DFT results

1. WTiGe2 (P-6m2): DFT (PBEsol) resistivity times mean free path, ρλ (mean over directions) 12.07 10⁻¹⁶ Ω m², resistivity times mean free path, ρλ (in the basal plane) 9.501 10⁻¹⁶ Ω m², resistivity times mean free path, ρλ (along c) 26.34 10⁻¹⁶ Ω m², Poisson's ratio (Hill average) 0.292, longitudinal speed of sound in a polycrystal 5.261 km/s, transverse speed of sound in a polycrystal 2.854 km/s
2. Ba-Pt-Zn-In compound BaPtZnIn (R3m): DFT (PBEsol) resistivity times mean free path, ρλ (mean over directions) 20.95 10⁻¹⁶ Ω m², resistivity times mean free path, ρλ (in the basal plane) 17.20 10⁻¹⁶ Ω m², resistivity times mean free path, ρλ (along c) 37.13 10⁻¹⁶ Ω m², Poisson's ratio (Hill average) 0.353, longitudinal speed of sound in a polycrystal 3.116 km/s, transverse speed of sound in a polycrystal 1.484 km/s
3. Mo-Au compound MoAu2 (Fd-3m): DFT (r2SCAN) (remark: doubtful: two programs disagree under PBEsol) resistivity times mean free path, ρλ (mean over directions) 9.982 10⁻¹⁶ Ω m²
4. W-Mo-Ni compound W2MoNi (P4/mmm): DFT (PBEsol) resistivity times mean free path, ρλ (mean over directions) 6.014 10⁻¹⁶ Ω m², resistivity times mean free path, ρλ (in the basal plane) 5.907 10⁻¹⁶ Ω m², resistivity times mean free path, ρλ (along c) 6.240 10⁻¹⁶ Ω m², Poisson's ratio (Hill average) 0.360, longitudinal speed of sound in a polycrystal 5.127 km/s, transverse speed of sound in a polycrystal 2.396 km/s
5. Nb-Mo-Pt compound NbMo2Pt (P4/mmm): DFT (PBEsol) resistivity times mean free path, ρλ (mean over directions) 5.454 10⁻¹⁶ Ω m², resistivity times mean free path, ρλ (in the basal plane) 5.701 10⁻¹⁶ Ω m², resistivity times mean free path, ρλ (along c) 5.018 10⁻¹⁶ Ω m², Poisson's ratio (Hill average) 0.366
6. CdHfZn (I4mm): DFT (PBEsol) resistivity times mean free path, ρλ (mean over directions) 11.49 10⁻¹⁶ Ω m², resistivity times mean free path, ρλ (in the basal plane) 8.948 10⁻¹⁶ Ω m², resistivity times mean free path, ρλ (along c) 26.67 10⁻¹⁶ Ω m², Poisson's ratio (Hill average) 0.298, longitudinal speed of sound in a polycrystal 3.870 km/s, transverse speed of sound in a polycrystal 2.076 km/s
7. YScAuAg (P4mm): DFT (PBEsol) resistivity times mean free path, ρλ (mean over directions) 12.78 10⁻¹⁶ Ω m², resistivity times mean free path, ρλ (in the basal plane) 11.01 10⁻¹⁶ Ω m², resistivity times mean free path, ρλ (along c) 18.83 10⁻¹⁶ Ω m², Poisson's ratio (Hill average) 0.329, longitudinal speed of sound in a polycrystal 4.025 km/s, transverse speed of sound in a polycrystal 2.033 km/s
8. Ni-Cu-In compound Ni2CuIn (I4/mmm): DFT (PBEsol) resistivity times mean free path, ρλ (mean over directions) 9.848 10⁻¹⁶ Ω m², resistivity times mean free path, ρλ (in the basal plane) 13.21 10⁻¹⁶ Ω m², resistivity times mean free path, ρλ (along c) 6.527 10⁻¹⁶ Ω m², Poisson's ratio (Hill average) 0.337, longitudinal speed of sound in a polycrystal 5.066 km/s, transverse speed of sound in a polycrystal 2.514 km/s
9. Rh-Pt-Al compound Rh2PtAl (P4/mmm): DFT (PBEsol) resistivity times mean free path, ρλ (mean over directions) 7.366 10⁻¹⁶ Ω m², resistivity times mean free path, ρλ (in the basal plane) 7.372 10⁻¹⁶ Ω m², resistivity times mean free path, ρλ (along c) 7.355 10⁻¹⁶ Ω m², Poisson's ratio (Hill average) 0.314, longitudinal speed of sound in a polycrystal 5.503 km/s, transverse speed of sound in a polycrystal 2.865 km/s
10. Au-Pd-Sn compound Au2PdSn (I-4m2): DFT (PBEsol) resistivity times mean free path, ρλ (mean over directions) 10.60 10⁻¹⁶ Ω m², resistivity times mean free path, ρλ (in the basal plane) 9.894 10⁻¹⁶ Ω m², resistivity times mean free path, ρλ (along c) 12.37 10⁻¹⁶ Ω m², Poisson's ratio (Hill average) 0.437, longitudinal speed of sound in a polycrystal 3.399 km/s, transverse speed of sound in a polycrystal 1.136 km/s
11. NbZn2Ag (P4/mmm): DFT (PBEsol) resistivity times mean free path, ρλ (mean over directions) 11.22 10⁻¹⁶ Ω m², resistivity times mean free path, ρλ (in the basal plane) 9.638 10⁻¹⁶ Ω m², resistivity times mean free path, ρλ (along c) 16.69 10⁻¹⁶ Ω m², Poisson's ratio (Hill average) 0.329, longitudinal speed of sound in a polycrystal 4.813 km/s, transverse speed of sound in a polycrystal 2.430 km/s
12. Zn-Zr-Ti compound Zn2ZrTi (P4mm): DFT (PBEsol) resistivity times mean free path, ρλ (mean over directions) 11.62 10⁻¹⁶ Ω m², resistivity times mean free path, ρλ (in the basal plane) 9.096 10⁻¹⁶ Ω m², resistivity times mean free path, ρλ (along c) 26.10 10⁻¹⁶ Ω m², Poisson's ratio (Hill average) 0.305, longitudinal speed of sound in a polycrystal 5.036 km/s, transverse speed of sound in a polycrystal 2.667 km/s
13. Ca-La-Cu compound CaLa2Cu (P4mm): DFT (PBEsol) resistivity times mean free path, ρλ (mean over directions) 16.11 10⁻¹⁶ Ω m², resistivity times mean free path, ρλ (in the basal plane) 14.40 10⁻¹⁶ Ω m², resistivity times mean free path, ρλ (along c) 21.13 10⁻¹⁶ Ω m², Poisson's ratio (Hill average) 0.232, longitudinal speed of sound in a polycrystal 3.194 km/s, transverse speed of sound in a polycrystal 1.888 km/s
14. WNbGe2 (P-6m2): DFT (PBEsol) resistivity times mean free path, ρλ (mean over directions) 11.74 10⁻¹⁶ Ω m², resistivity times mean free path, ρλ (in the basal plane) 11.13 10⁻¹⁶ Ω m², resistivity times mean free path, ρλ (along c) 13.20 10⁻¹⁶ Ω m², Poisson's ratio (Hill average) 0.367
15. Ba-Sr-Mg compound Ba2SrMg (F-43m): DFT (PBEsol) resistivity times mean free path, ρλ (mean over directions) 32.70 10⁻¹⁶ Ω m², Poisson's ratio (Hill average) 0.221, longitudinal speed of sound in a polycrystal 2.502 km/s, transverse speed of sound in a polycrystal 1.496 km/s, elastic Debye temperature 140.0 K
16. Ti-Ir compound Ti2Ir (I4/mmm): DFT (PBEsol) resistivity times mean free path, ρλ (mean over directions) 14.37 10⁻¹⁶ Ω m², resistivity times mean free path, ρλ (in the basal plane) 12.40 10⁻¹⁶ Ω m², resistivity times mean free path, ρλ (along c) 21.05 10⁻¹⁶ Ω m², Poisson's ratio (Hill average) 0.275, longitudinal speed of sound in a polycrystal 5.603 km/s, transverse speed of sound in a polycrystal 3.120 km/s
17. La-Cu-Au-Ag compound LaCuAuAg (R3m): DFT (PBEsol) resistivity times mean free path, ρλ (mean over directions) 15.40 10⁻¹⁶ Ω m², resistivity times mean free path, ρλ (in the basal plane) 13.03 10⁻¹⁶ Ω m², resistivity times mean free path, ρλ (along c) 24.23 10⁻¹⁶ Ω m², Poisson's ratio (Hill average) 0.372, longitudinal speed of sound in a polycrystal 3.417 km/s, transverse speed of sound in a polycrystal 1.541 km/s
18. Zr-Ti-Cu compound Zr2TiCu (P4/mmm): DFT (PBEsol) resistivity times mean free path, ρλ (mean over directions) 13.61 10⁻¹⁶ Ω m², resistivity times mean free path, ρλ (in the basal plane) 11.35 10⁻¹⁶ Ω m², resistivity times mean free path, ρλ (along c) 22.67 10⁻¹⁶ Ω m², Poisson's ratio (Hill average) 0.324, longitudinal speed of sound in a polycrystal 5.164 km/s, transverse speed of sound in a polycrystal 2.634 km/s
19. Ba-Au-Zn compound BaAuZn2 (R-3m): DFT (PBEsol) resistivity times mean free path, ρλ (mean over directions) 12.87 10⁻¹⁶ Ω m², resistivity times mean free path, ρλ (in the basal plane) 10.68 10⁻¹⁶ Ω m², resistivity times mean free path, ρλ (along c) 21.84 10⁻¹⁶ Ω m², Poisson's ratio (Hill average) 0.358, longitudinal speed of sound in a polycrystal 3.027 km/s, transverse speed of sound in a polycrystal 1.425 km/s
20. NiSnTe2 (R-3m): DFT (PBEsol) resistivity times mean free path, ρλ (mean over directions) 8.444 10⁻¹⁶ Ω m², resistivity times mean free path, ρλ (in the basal plane) 9.101 10⁻¹⁶ Ω m², resistivity times mean free path, ρλ (along c) 7.379 10⁻¹⁶ Ω m², Poisson's ratio (Hill average) 0.319, longitudinal speed of sound in a polycrystal 3.800 km/s, transverse speed of sound in a polycrystal 1.959 km/s
21. Y-Zr compound YZr3 (P-6m2): DFT (PBEsol) resistivity times mean free path, ρλ (mean over directions) 16.25 10⁻¹⁶ Ω m², resistivity times mean free path, ρλ (in the basal plane) 15.55 10⁻¹⁶ Ω m², resistivity times mean free path, ρλ (along c) 17.83 10⁻¹⁶ Ω m², Poisson's ratio (Hill average) 0.289, longitudinal speed of sound in a polycrystal 4.568 km/s, transverse speed of sound in a polycrystal 2.489 km/s
22. Ag-Pd-Ga compound AgPdGa (P-6m2): DFT (PBEsol) resistivity times mean free path, ρλ (mean over directions) 9.390 10⁻¹⁶ Ω m², resistivity times mean free path, ρλ (in the basal plane) 8.461 10⁻¹⁶ Ω m², resistivity times mean free path, ρλ (along c) 12.04 10⁻¹⁶ Ω m², Poisson's ratio (Hill average) 0.359, longitudinal speed of sound in a polycrystal 4.352 km/s, transverse speed of sound in a polycrystal 2.040 km/s
23. Y-Ti-Rh compound YTiRh2 (P4/mmm): DFT (PBEsol) resistivity times mean free path, ρλ (mean over directions) 11.10 10⁻¹⁶ Ω m², resistivity times mean free path, ρλ (in the basal plane) 12.37 10⁻¹⁶ Ω m², resistivity times mean free path, ρλ (along c) 9.210 10⁻¹⁶ Ω m², Poisson's ratio (Hill average) 0.359, longitudinal speed of sound in a polycrystal 5.048 km/s, transverse speed of sound in a polycrystal 2.367 km/s
24. cadmium yttrium carbide (CdY3C) (Pm-3m): DFT (PBEsol) resistivity times mean free path, ρλ (mean over directions) 13.54 10⁻¹⁶ Ω m², Poisson's ratio (Hill average) 0.281, longitudinal speed of sound in a polycrystal 4.788 km/s, transverse speed of sound in a polycrystal 2.642 km/s, elastic Debye temperature 307.8 K
25. Y-Pd-Ga compound Y2PdGa (P4/mmm): DFT (PBEsol) resistivity times mean free path, ρλ (mean over directions) 18.14 10⁻¹⁶ Ω m², resistivity times mean free path, ρλ (in the basal plane) 18.33 10⁻¹⁶ Ω m², resistivity times mean free path, ρλ (along c) 17.78 10⁻¹⁶ Ω m², Poisson's ratio (Hill average) 0.324, longitudinal speed of sound in a polycrystal 4.320 km/s, transverse speed of sound in a polycrystal 2.205 km/s
26. Ca-Ir-Ga-Zn compound CaIrGaZn (R3m): DFT (PBEsol) resistivity times mean free path, ρλ (mean over directions) 13.88 10⁻¹⁶ Ω m², resistivity times mean free path, ρλ (in the basal plane) 10.44 10⁻¹⁶ Ω m², resistivity times mean free path, ρλ (along c) 40.62 10⁻¹⁶ Ω m², Poisson's ratio (Hill average) 0.347, longitudinal speed of sound in a polycrystal 3.724 km/s, transverse speed of sound in a polycrystal 1.803 km/s
27. Mg-Mo-Ir compound MgMoIr2 (P4/mmm): DFT (PBEsol) resistivity times mean free path, ρλ (mean over directions) 7.758 10⁻¹⁶ Ω m², resistivity times mean free path, ρλ (in the basal plane) 7.915 10⁻¹⁶ Ω m², resistivity times mean free path, ρλ (along c) 7.460 10⁻¹⁶ Ω m², Poisson's ratio (Hill average) 0.255, longitudinal speed of sound in a polycrystal 5.098 km/s, transverse speed of sound in a polycrystal 2.923 km/s
28. Ti2NAs (R3m): DFT (PBEsol) resistivity times mean free path, ρλ (mean over directions) 35.14 10⁻¹⁶ Ω m², resistivity times mean free path, ρλ (in the basal plane) 34.34 10⁻¹⁶ Ω m², resistivity times mean free path, ρλ (along c) 36.84 10⁻¹⁶ Ω m², Poisson's ratio (Hill average) 0.234, longitudinal speed of sound in a polycrystal 7.686 km/s, transverse speed of sound in a polycrystal 4.526 km/s
29. PdAuZn (I4mm): DFT (PBEsol) resistivity times mean free path, ρλ (mean over directions) 10.79 10⁻¹⁶ Ω m², resistivity times mean free path, ρλ (in the basal plane) 11.70 10⁻¹⁶ Ω m², resistivity times mean free path, ρλ (along c) 9.336 10⁻¹⁶ Ω m², Poisson's ratio (Hill average) 0.407, longitudinal speed of sound in a polycrystal 3.909 km/s, transverse speed of sound in a polycrystal 1.550 km/s
30. Ag-Cu-Al compound AgCu2Al (I-4m2): DFT (PBEsol) resistivity times mean free path, ρλ (mean over directions) 7.742 10⁻¹⁶ Ω m², resistivity times mean free path, ρλ (in the basal plane) 7.404 10⁻¹⁶ Ω m², resistivity times mean free path, ρλ (along c) 8.518 10⁻¹⁶ Ω m², Poisson's ratio (Hill average) 0.396
31. Sc-Zr-Zn compound ScZrZn2 (P4/mmm): DFT (PBEsol) resistivity times mean free path, ρλ (mean over directions) 13.77 10⁻¹⁶ Ω m², resistivity times mean free path, ρλ (in the basal plane) 12.32 10⁻¹⁶ Ω m², resistivity times mean free path, ρλ (along c) 18.00 10⁻¹⁶ Ω m², Poisson's ratio (Hill average) 0.312, longitudinal speed of sound in a polycrystal 5.007 km/s, transverse speed of sound in a polycrystal 2.617 km/s
32. Ti2SnN (R3m): DFT (PBEsol) resistivity times mean free path, ρλ (mean over directions) 11.82 10⁻¹⁶ Ω m², resistivity times mean free path, ρλ (in the basal plane) 9.080 10⁻¹⁶ Ω m², Poisson's ratio (Hill average) 0.274, longitudinal speed of sound in a polycrystal 6.355 km/s, transverse speed of sound in a polycrystal 3.544 km/s, elastic Debye temperature 487.6 K